SrIrZn₂ intermetallic [R3m]
functional: r²SCAN
Ir 5d electron count per atom (filled states): 8.8
centroid of the occupied Ir 5d PDOS (EF = 0): -2.13 eV
Zn 3d electron count per atom (filled states): 10
centroid of the occupied Zn 3d PDOS (EF = 0): -7.35 eV